Calculated properties

Q: What does r2SCAN-D4/SMD//B3LYP-D4 give for HF2⁻-mediated Si–N bond scission in the SiBN model cluster Si(NH2)3-NHBH2 in water (3 extra explicit H2O, [etchant] = 1 M, associative pathway) (remark: this method missed its lab check; probably overstates the barrier, as another protonated group would leave first; ωB97M-V's Si-N barriers are far below those from measured etch rates)?
A: The ΔG‡ at 25 °C (maximum rise in G from the reactants or any prior on- or off-path minimum) is 75.8 kJ mol⁻¹ and the log10 of the per-bond transition state theory rate in s⁻¹ at 25 °C in 1 M etchant is -0.5.

Q: What does ωB97M-V/SMD//B3LYP-D4 give for the cleavage of the Si–N bond of the silicon nitride cluster model Si(NH2)2(OH)-NHSiH3 by HF in aqueous solution (6 additional explicit water molecules, 1 M etchant, associative pathway, not the lowest path found) (remark: this method missed its lab check; rough, as a constrained structure stands in for a saddle; ωB97M-V's Si-N barriers are far below those from measured etch rates)?
A: The effective activation Gibbs energy at 25 °C (maximum rise above the lowest preceding minimum, reactants included) is 52.0 kJ mol⁻¹.

Q: What does ωB97M-V/SMD//B3LYP-D4 give for the Si–N bond-breaking reaction between H2PO4⁻ and a cluster mimicking silicon nitride (Si(OH)2F-NHSiH3) under aqueous conditions (3 extra explicit H2O, [etchant] = 1 M, associative pathway) (remark: this method missed its lab check; ωB97M-V's Si-N barriers are far below those from measured etch rates)?
A: The effective activation Gibbs energy at 25 °C (maximum rise above the lowest preceding minimum, reactants included) is 39.0 kJ mol⁻¹, the log10 of the per-bond transition state theory rate in s⁻¹ at 25 °C in 1 M etchant is 6.0 and the log_10 of the per-bond second-order Eyring rate constant (M⁻¹ s⁻¹) at 25 °C in the dilute limit is 6.0.

Q: What does LC-ωPBE-D3(BJ)/SMD//B3LYP-D4 give for aqueous Si-N scission of Si(NHSiH3)2F-NHSiH3 (SiN cluster model) by 2 HF (extra explicit H2O: 3, etchant: 1 mol/L, preassociated, mechanism: associative, path: alternative to lowest found) (remark: this method missed its lab check; ωB97M-V's Si-N barriers are far below those from measured etch rates)?
A: The effective activation Gibbs energy at 25 °C (maximum rise above the lowest preceding minimum, reactants included) is 69.1 kJ mol⁻¹.

Q: What does LC-ωPBE-D3(BJ)/SMD//B3LYP-D4 give for the neutral aqueous hydrolysis of Si(OH)3-F at the Si–F bond (1 extra explicit H2O, pure water with no added etchant, stepwise via adduct) (remark: this method missed its lab check)?
A: The effective activation Gibbs energy at 25 °C (maximum rise above the lowest preceding minimum, reactants included) is 96.7 kJ mol⁻¹ and the decadic logarithm of the Eyring–Polanyi rate per bond in s⁻¹ at 25 °C in neat water is -4.1.

Task: estimate the PBE0-D3(BJ)/SMD//B3LYP-D4 result for the aqueous cleavage of the Ge-O bond of Ge(GeH3)3-OGeH3 (a cluster model of germanium's native oxide) by H2O2 (keeping its O-O bond) (explicit solvation by 3 extra waters, 1 molar etchant, direct channel, not via an adduct) (remark: this method missed its lab check; rough, as its top isn't a saddle).
Answer: effective activation Gibbs energy at 25 °C (maximum rise above the lowest preceding minimum, reactants included) 109.0 kJ mol⁻¹ and log10 of the per-bond transition state theory rate in s⁻¹ at 25 °C in 1 M etchant -6.3

Q: What does ωB97M-V/SMD//B3LYP-D4 give for Si-O bond breaking by aqueous HF/HCl etchant in the Si(CH3)(OH)2-OSi(OH)3 cluster model of low-k carbon-doped oxide (1 M pre-complexed etchant, +3 explicit H2O, associative route) (remark: this method missed its lab check)?
A: The effective activation Gibbs energy at 25 °C (maximum rise above the lowest preceding minimum, reactants included) is 42.3 kJ mol⁻¹ and the log10 of the pseudo-first-order Eyring rate constant per bond in s⁻¹ at 25 °C and 1 mol/L preassociated etchant is 5.4.

Q: What does LC-ωPBE-D3(BJ)/SMD//B3LYP-D4 give for the aqueous cleavage of the Si-Si bond of SiH2-Si on an edge of a ten-atom cage cut from silicon and capped with H, as on a (100) face (a cluster model of silicon) by OH⁻ with N(CH3)4⁺ (3 further explicit waters, etchant at 1 mol/L, its parts already together, associative path) (remark: this method missed its lab check)?
A: The effective activation Gibbs energy at 25 °C (maximum rise above the lowest preceding minimum, reactants included) is 56.7 kJ mol⁻¹ and the log10 of the pseudo-first-order Eyring rate constant per bond in s⁻¹ at 25 °C and 1 mol/L preassociated etchant is 2.9.

Q: What does r2SCAN-D4/SMD//B3LYP-D4 give for OH⁻-mediated Ge–Si bond breaking with N(CH3)4⁺ participation in the SiGe model compound GeH(SiH3)(OH)-SiH3 in water (extra explicit H2O: 3, etchant: 1 mol/L, preassociated, mechanism: associative, path: alternative to lowest found) (remark: this method missed its lab check; the vibrations don't confirm a saddle; ωB97M-V's barriers for Ge and SiGe are far above those from measured etch rates)?
A: The effective activation Gibbs energy at 25 °C (maximum rise above the lowest preceding minimum, reactants included) is 84.4 kJ mol⁻¹.

Task: estimate the ωB97M-V/SMD//B3LYP-D4 result for HF2⁻-mediated Si–O bond scission in the SiO2 model cluster Si(OSiH3)F2-OSiH3 in water (6 additional explicit water molecules, 1 M etchant, associative pathway, not the lowest path found) (remark: this method missed its lab check).
Answer: effective activation Gibbs energy at 25 °C (maximum rise above the lowest preceding minimum, reactants included) 35.4 kJ mol⁻¹

Task: estimate the ωB97M-V/SMD//B3LYP-D4 result for the Si(OH)2F-CH3 + H2O2 reaction in water (Si–C bond oxidation, low-k OSG cluster model) (3 additional explicit water molecules, 1 M etchant, stepwise oxidation) (remark: this method missed its lab check; probably too high, as this functional overestimates saddles with a long O-O bond).
Answer: effective activation Gibbs energy at 25 °C (maximum rise above the lowest preceding minimum, reactants included) 158.8 kJ mol⁻¹, log10 of the per-bond transition state theory rate in s⁻¹ at 25 °C in 1 M etchant -15.0 and log_10 of the per-bond second-order Eyring rate constant (M⁻¹ s⁻¹) at 25 °C in the dilute limit -15.0

Q: What does ωB97M-V/C-PCM//B3LYP-D4 give for Si–O bond cleavage in Si(OH)3-OAs(OH)2 (a cluster model of As-doped oxide) by H2PO4⁻ in aqueous solution (3 additional explicit water molecules, 1 M etchant, associative pathway, not the lowest path found) (remark: this method missed its lab check)?
A: The effective activation Gibbs energy at 25 °C (maximum rise above the lowest preceding minimum, reactants included) is 59.6 kJ mol⁻¹.

Task: estimate the ωB97M-V/SMD//B3LYP-D4 result for HF attack on a SiH2(GeH3)-GeH3 cluster representing SiGe with Si–Ge bond rupture in aqueous medium (6 additional explicit water molecules, 1 M etchant, associative pathway, not the lowest path found) (remark: this method missed its lab check; ωB97M-V's barriers for Ge and SiGe are far above those from measured etch rates).
Answer: effective activation Gibbs energy at 25 °C (maximum rise above the lowest preceding minimum, reactants included) 88.1 kJ mol⁻¹

Q: What does ωB97M-V/C-PCM//B3LYP-D4 give for HF attack on an In(OH)2(H2O)-AsH2 cluster representing InAs with In–As bond rupture in aqueous medium (2 extra explicit H2O, [etchant] = 1 M, incoming ligand coordinates to the metal first) (remark: this method missed its lab check; the metal has fewer neighbors than in many solids, so may react far more easily than its film; the metal may hold too few waters; ωB97M-V's barriers on metals are below measured ones)?
A: The effective activation Gibbs energy at 25 °C (maximum rise above the lowest preceding minimum, reactants included) is 119.4 kJ mol⁻¹ and the log10 of the per-bond transition state theory rate in s⁻¹ at 25 °C in 1 M etchant is -8.1.

Task: estimate the ωB97M-V/SMD//B3LYP-D4 result for the F⁻-assisted Si–O hydrolysis step in the aqueous etching of SiO2 (modeled by the SiF3-OSi(OH)3 cluster) (3 additional explicit water molecules, 1 M etchant, associative pathway, not the lowest path found) (remark: this method missed its lab check; the vibrations don't confirm a saddle).
Answer: effective activation Gibbs energy at 25 °C (maximum rise above the lowest preceding minimum, reactants included) 45.6 kJ mol⁻¹

Task: estimate the ωB97M-V/SMD//B3LYP-D4 result for the aqueous cleavage of the Ge-O bond of Ge(GeH3)3-OH (a cluster model of germanium) by HF2⁻ (3 further explicit waters, etchant at 1 mol/L, associative path) (remark: this method missed its lab check).
Answer: effective activation Gibbs energy at 25 °C (maximum rise above the lowest preceding minimum, reactants included) 41.0 kJ mol⁻¹, log10 of the per-bond transition state theory rate in s⁻¹ at 25 °C in 1 M etchant 5.6 and log_10 of the per-bond second-order Eyring rate constant (M⁻¹ s⁻¹) at 25 °C in the dilute limit 5.6

Q: What does DLPNO-CCSD(T)/CBS//B3LYP-D4 plus ωB97M-V/SMD solvation give for cleavage of Si-C in Si(OH)3-C2H5(aq) under acid hydrolysis by H3O⁺, cluster model of an as-deposited or plasma-exposed low-k dielectric film (dissociative reaction path, 1 M etchant, 3 added explicit waters) (remark: this method missed its lab check; probably too high, as the hydronium must stay beside the bond)?
A: The effective activation Gibbs energy at 25 °C (maximum rise above the lowest preceding minimum, reactants included) is 179.3 kJ mol⁻¹ and the log10 of the per-bond transition state theory rate in s⁻¹ at 25 °C in 1 M etchant is -18.6.

Q: What does r2SCAN-D4/SMD//B3LYP-D4 give for the aqueous cleavage of the Si-O bond of Si(OH)2-O in the ring Si(OH)2O(SiH2O)4 (a cluster model of SiO2) by HF with HCl (extra explicit H2O: 3, etchant: 1 mol/L, preassociated, mechanism: associative, path: alternative to lowest found) (remark: this method missed its lab check)?
A: The effective activation Gibbs energy at 25 °C (maximum rise above the lowest preceding minimum, reactants included) is 56.0 kJ mol⁻¹.

Q: What does r2SCAN-D4/SMD//B3LYP-D4 give for F⁻-induced Si–O bond scission in Si(CH3)F2–OSiH3 (low-k SiCOH cluster model) in aqueous solution (3 extra explicit H2O, [etchant] = 1 M, associative pathway) (remark: this method missed its lab check; rough, as its top isn't a saddle)?
A: The effective activation Gibbs energy at 25 °C (maximum rise above the lowest preceding minimum, reactants included) is 65.7 kJ mol⁻¹ and the log10 of the per-bond transition state theory rate in s⁻¹ at 25 °C in 1 M etchant is 1.3.

Task: estimate the LC-ωPBE-D3(BJ)/SMD//B3LYP-D4 result for HF attack on a Ga(OH)2(H2O)-AsH2 cluster representing GaAs with Ga–As bond rupture in aqueous medium (1 additional explicit water molecule(s), 1 M etchant, pathway starting with coordination of the new group to the metal) (remark: this method missed its lab check; the metal has fewer neighbors than in many solids, so may react far more easily than its film; the metal may hold too few waters; ωB97M-V's barriers on metals are below measured ones).
Answer: effective activation Gibbs energy at 25 °C (maximum rise above the lowest preceding minimum, reactants included) 59.9 kJ mol⁻¹ and log10 of the per-bond transition state theory rate in s⁻¹ at 25 °C in 1 M etchant 2.3

Q: What does ωB97M-V/SMD//B3LYP-D4 give for acid attack by aqueous H3O⁺ on the silicon nitride model cluster SiF3-NHSiF3 with hydrolysis of its Si–N bond (3 extra explicit H2O, [etchant] = 1 M, associative pathway) (remark: this method missed its lab check; probably too high, as the hydronium must stay beside the bond; ωB97M-V's Si-N barriers are far below those from measured etch rates)?
A: The effective activation Gibbs energy at 25 °C (maximum rise above the lowest preceding minimum, reactants included) is 49.6 kJ mol⁻¹, the log10 of the per-bond transition state theory rate in s⁻¹ at 25 °C in 1 M etchant is 4.1 and the log_10 of the per-bond second-order Eyring rate constant (M⁻¹ s⁻¹) at 25 °C in the dilute limit is 4.1.

Task: estimate the r2SCAN-D4/SMD//B3LYP-D4 result for the aqueous HO2⁻ etch step that breaks the Si-N bond of the SiCN model cluster Si(CH3)2(NH2)-NHSiH3 but not the etchant's O-O bond (3 additional explicit water molecules, 1 M etchant, associative pathway, not the lowest path found) (remark: this method missed its lab check; ωB97M-V's Si-N barriers are far below those from measured etch rates).
Answer: effective activation Gibbs energy at 25 °C (maximum rise above the lowest preceding minimum, reactants included) 71.9 kJ mol⁻¹

Q: What does PBE0-D3(BJ)/SMD//B3LYP-D4 give for the oxidation of Si(OH)3–SnH3 (SiGeSn model cluster) at the Si–Sn bond by CH3COOOH(aq) (extra explicit H2O: 3, etchant: 1 M, path: alternative to the lowest found, mechanism: one-step oxidation) (remark: this method missed its lab check)?
A: The effective activation Gibbs energy at 25 °C (maximum rise above the lowest preceding minimum, reactants included) is 73.5 kJ mol⁻¹.

Task: estimate the PBE0-D3(BJ)/SMD//B3LYP-D4 result for the aqueous cleavage of the Si-Si bond of SiH2(SiH3)-SiH3 (a cluster model of silicon) by F⁻ (4 further explicit waters, etchant at 1 mol/L, an alternative to the lowest path found, associative path) (remark: this method missed its lab check).
Answer: effective activation Gibbs energy at 25 °C (maximum rise above the lowest preceding minimum, reactants included) 119.9 kJ mol⁻¹

Q: What does ωB97M-V/C-PCM//B3LYP-D4 give for the Si-H bond of Si(OH)3-H cleaved by HF with H3O⁺ in water (1 M pre-complexed etchant, +3 explicit H2O, associative route) (remark: this method missed its lab check)?
A: The effective activation Gibbs energy at 25 °C (maximum rise above the lowest preceding minimum, reactants included) is 75.4 kJ mol⁻¹ and the log10 of the pseudo-first-order Eyring rate constant per bond in s⁻¹ at 25 °C and 1 mol/L preassociated etchant is -0.4.

Q: What does ωB97M-V/SMD//B3LYP-D4 give for OH⁻-mediated In–P bond scission in the InP model cluster In(OH)2(H2O)-PH2 in water (hydrolytic pathway, 1 M etchant, 2 added explicit waters) (remark: this method missed its lab check; the metal has fewer neighbors than in many solids, so may react far more easily than its film; the metal may hold too few waters; ωB97M-V's barriers on metals are below measured ones)?
A: The effective activation Gibbs energy at 25 °C (maximum rise above the lowest preceding minimum, reactants included) is 103.7 kJ mol⁻¹ and the log10 of the per-bond transition state theory rate in s⁻¹ at 25 °C in 1 M etchant is -5.4.

Q: What does ωB97M-V/C-PCM//B3LYP-D4 give for Ge–Si bond oxidation by aqueous H2O2/NH3 in the Ge(SiH3)2(OH)-SiH3 cluster model of SiGe (3 additional explicit water molecules, 1 M preassociated etchant, stepwise oxidation) (remark: this method missed its lab check; ωB97M-V's barriers for Ge and SiGe are far above those from measured etch rates)?
A: The effective activation Gibbs energy at 25 °C (maximum rise above the lowest preceding minimum, reactants included) is 56.0 kJ mol⁻¹ and the log10 of the pseudo-first-order Eyring rate constant per bond in s⁻¹ at 25 °C and 1 mol/L preassociated etchant is 3.0.

Q: What does ωB97M-V/C-PCM//B3LYP-D4 give for the oxidative attack of H2O2 on the In–As bond of the In(OH)2(H2O)–AsH2 cluster model of InAs in water (1 further explicit water, etchant at 1 mol/L, an alternative to the lowest path found, multistep oxidation) (remark: this method missed its lab check; probably too high, as this functional overestimates saddles with a long O-O bond; the metal has fewer neighbors than in many solids, so may react far more easily than its film; the metal may hold too few waters; ωB97M-V's barriers on metals are below measured ones)?
A: The effective activation Gibbs energy at 25 °C (maximum rise above the lowest preceding minimum, reactants included) is 130.8 kJ mol⁻¹.

Q: What does r2SCAN-D4/SMD//B3LYP-D4 give for the aqueous oxidation of the Ge-Si bond of GeH(SiH3)2-SiH3 (a cluster model of SiGe) by H2O2 with HF (3 further explicit waters, etchant at 1 mol/L, its parts already together, an alternative to the lowest path found, one-step oxidation) (remark: this method missed its lab check; ωB97M-V's barriers for Ge and SiGe are far above those from measured etch rates)?
A: The effective activation Gibbs energy at 25 °C (maximum rise above the lowest preceding minimum, reactants included) is 84.5 kJ mol⁻¹.

Q: What does r2SCAN-D4/SMD//B3LYP-D4 give for the aqueous cleavage of the Si-O bond of Si-OH at a corner of the cage Si4O6, whose other corners bear H (a cluster model of SiO2) by HF2⁻ (3 further explicit waters, etchant at 1 mol/L, associative path) (remark: this method missed its lab check)?
A: The effective activation Gibbs energy at 25 °C (maximum rise above the lowest preceding minimum, reactants included) is 29.6 kJ mol⁻¹ and the log10 of the per-bond transition state theory rate in s⁻¹ at 25 °C in 1 M etchant is 7.6.

Task: estimate the LC-ωPBE-D3(BJ)/SMD//B3LYP-D4 result for the cleavage of the Si–N bond of the silicon nitride cluster model Si(NH2)2(OH)-NHSiH3 by H3PO4 in aqueous solution (1 further explicit water, etchant at 1 mol/L, associative path) (remark: this method missed its lab check; probably overstates the barrier, as another protonated group would leave first; ωB97M-V's Si-N barriers are far below those from measured etch rates).
Answer: effective activation Gibbs energy at 25 °C (maximum rise above the lowest preceding minimum, reactants included) 36.6 kJ mol⁻¹ and log10 of the per-bond transition state theory rate in s⁻¹ at 25 °C in 1 M etchant 6.4

Q: What does ωB97M-V/SMD//B3LYP-D4 give for the aqueous cleavage of the Si-O bond of Si(CH3)2-O in the ring Si(CH3)2O(SiH2O)3 (a cluster model of a low-k organosilicate) by water (helped by H3PO4) (explicit solvation by 3 extra waters, 1 molar etchant, direct channel, not via an adduct) (remark: this method missed its lab check)?
A: The effective activation Gibbs energy at 25 °C (maximum rise above the lowest preceding minimum, reactants included) is 104.3 kJ mol⁻¹, the log10 of the per-bond transition state theory rate in s⁻¹ at 25 °C in 1 M etchant is -5.5 and the log_10 of the per-bond second-order Eyring rate constant (M⁻¹ s⁻¹) at 25 °C in the dilute limit is -5.5.